[r²SCAN] Pd2Si [P-62m], free-standing 0.65 nm thick (11-20) film, 10 atomic layers, unlike faces with the top one Pd-terminated and cut 0.44 Å above the next Pd layer (remark: this method missed its lab check on elements' work functions): electron work function W, mean of the top and bottom sides = 4.55 eV
[r2SCAN+rVV10] pseudomorphic Rh film on monolayer MoS2, 3 monolayers: workfunction = 4.57 eV, minimum first-layer–substrate S distance = 2.27 angstrom, mean Bader charge per first-layer atom = 0.14 e, abs(μ_spin) per atom (Hirshfeld, top layer) = 1.48 μ_B, Ed − EF of the surface layer = -1.60 eV
[r2SCAN+rVV10] pseudomorphic Nb on Au(100), 3 monolayers: workfunction = 4.57 eV, minimum first-layer–substrate Au distance = 2.88 angstrom, mean Bader charge per first-layer atom = 0.50 e, abs(μ_spin) per atom (Hirshfeld, top layer) = 0.00 μ_B, Ed − EF of the surface layer = 0.79 eV
[PBEsol on rescaled r2SCAN geometries] NiSi2 (nickel disilicide) [Fm-3m], freestanding 0.76-nm-thick (110)-oriented thin film, 4 monolayers (remark: this method missed its lab check on elements' work functions): WF = 4.65 eV
[rev-vdW-DF2] Si-terminated TaSi2(10-12) with an adlayer of CH3O, surface cell area 1.53 nm²: surface work function at 0.7 adsorbates/nm² = 4.49 eV, average QTAIM (Bader) charge per adsorbate at 0.7 nm⁻² = -0.80 e, surface work function at 2.6 adsorbates/nm² = 3.48 eV, average QTAIM (Bader) charge per adsorbate at 2.6 nm⁻² = -0.82 e, surface work function at 3.9 adsorbates/nm² = 3.27 eV, average QTAIM (Bader) charge per adsorbate at 3.9 nm⁻² = -0.82 e
[rev-vdW-DF2] an adlayer of chd on Ru(0001), 1.02 nm² cell, chd: 1,3-cyclohexadiene (remark: a forced packing, past saturation): surface work function at 3.9 adsorbates/nm² = 3.62 eV, average QTAIM (Bader) charge per adsorbate at 3.9 nm⁻² = -0.44 e, surface work function at 4.9 adsorbates/nm² = 3.50 eV, average QTAIM (Bader) charge per adsorbate at 4.9 nm⁻² = -0.43 e
[r2SCAN+rVV10] pseudomorphic Ti/Ta(110), 1 ML: workfunction = 4.00 eV, minimum first-layer–substrate Ta distance = 2.75 angstrom, mean Bader charge per first-layer atom = 0.39 e, abs(μ_spin) per atom (Hirshfeld, top layer) = 1.63 μ_B, Ed − EF of the surface layer = 1.44 eV
[r2SCAN+rVV10] pseudomorphic Al/Ag(100), 3 monolayers: workfunction = 4.50 eV, minimum first-layer–substrate Ag distance = 2.80 angstrom, mean Bader charge per first-layer atom = 0.36 e, abs(μ_spin) per atom (Hirshfeld, top layer) = 0.00 μ_B